Calculated properties

compound  space group  system  method  remark  result
BiSF  Pnma  sheet, 2 layers  HISS+SOC  -  calculated band gap 2.59 eV
Zr2TiMo3N6  P312  -  r²SCAN  doubtful: the cell's symmetry or starting geometry may have kept it from a lower structure  density of states within about 0.4 eV of the Fermi energy 0.339 states/eV per atom
Nb8Ir  I4/mmm  (100) surface, 9.7 Å thin film  vdW-DF2  doubtful: it includes the strain energy of another functional's geometry  specific surface energy 2.50 J/m²
Sr4PbO6  R-3c  -  optPBE-vdW  -  volume per atom 16.6 Å3/atom
BaMg3  Fm-3m  (110) surface, 5.5 Å film  GGA-PBEsol  -  specific surface energy 0.51 J/m²
SnGeSi4  P3m1  -  HSEsol  -  density of states within about 0.4 eV of the Fermi energy 0.042 states/eV per atom
Mg2SiO4  P-3m1  Mn substitutional on Si, substitution level 1/6  AM05  -  M_tot per cell 3 Bohr magnetons; max. atomic spin moment ms 2.555 Bohr magnetons
CdHg2Se3  Cc  (010) surface, 19.5 Å film  SevenNet-l3i5+D3(BJ) (machine-learned potential)  -  specific surface energy 0.38 J/m²
YbPb  P4/mmm  (110) surface, 12.5 Å thin film  MVS  4f levels left out  calculated band gap 0.00 eV
AgIn2Po3At  P1  Al substituting for In (next to 4 Po), 1 in 8  GGA-PBEsol  -  substitutional energy -0.08 eV
Cu2HgSiSe2Te2  Fmm2  (110) surface, 11.8 Å film  r2SCAN+D3(BJ)  -  E_vac − EF 5.43 eV
Pt6AgSn  P4/mmm  -  r²SCAN  -  unit-cell edge length a 4.018 Å; cell length c 7.909 Å
HfTiW14  Cmmm  neutral W vacancy (site 4 of 6), 32-atom cell, chemical potentials of the pure elements  r2SCAN+SOC  doubtful: it includes the strain energy of another functional's geometry  E_form 4.05 eV
MoOCl3  C2  neutral O vacancy, 30-atom simulation cell  BEEF-vdW  -  calculated largest gap near EF 0.941 eV; calculated energy of the lowest unoccupied state relative to the highest occupied state 0.225 eV
Sn4GeS5Se5  -  neutral S vacancy (site 2 of 5) in a sheet, 30-atom simulation cell  r²SCAN  doubtful  electron affinity χ 5.19 eV
Ba4CaF10  I4/m  neutral Ca-on-Ba antisite defect, 30-atom cell, chemical potentials of the pure elements  r²SCAN  -  E_form 0.30 eV
CaMg6VO8  P4/mmm  neutral vanadium-on-Mg antisite defect (site 2 of 3), 32-atom simulation cell  SCAN0  -  calculated largest gap near EF 3.673 eV; calculated energy of the lowest unoccupied state relative to the highest occupied state 3.673 eV; M_tot per cell 9 Bohr magnetons; max. atomic spin moment ms 2.660 Bohr magnetons
CdZn2SSe2  I-4m2  neutral Zn-on-Cd antisite defect, 30-atom cell, chemical potentials of the pure elements  r²SCAN  -  E_form -0.20 eV
GeBiSbTe4  P2  neutral Te self-interstitial, 28-atom cell, chemical potentials of the pure elements  PET-OMAD-S (machine-learned potential)  -  E_form 0.37 eV
Sn2HgS3  I4/mmm  (100) surface, 8.1 Å film  GGA-PBEsol  -  valence band maximum below the vacuum level 4.73 eV
Sr2PdAg  P21/m  neutral O interstitial, 32-atom cell, from the pure elements  r²SCAN  -  E_form -4.23 eV
ZrTe2  R-3m  2D sheet, layer count 2  MS-PBEl  -  density of states within about 0.2 eV of the Fermi energy 0.259 states/eV per atom
TiVW4N6  Pm  neutral C in an interstitial position, 24-atom cell, chemical potentials of the pure elements  rev-vdW-DF2  doubtful: it includes the strain energy of another functional's geometry  E_form 5.37 eV
YNi11Si  C2/m  neutral Si-on-Ni antisite defect (next to 8 Ni and 2 Si), 26-atom simulation cell  r²SCAN  -  density of states within about 0.4 eV of the Fermi energy 1.001 states/eV per atom; spin polarization near EF -48.41 %; M_tot per cell 7.328 Bohr magnetons; max. atomic spin moment ms 0.637 Bohr magnetons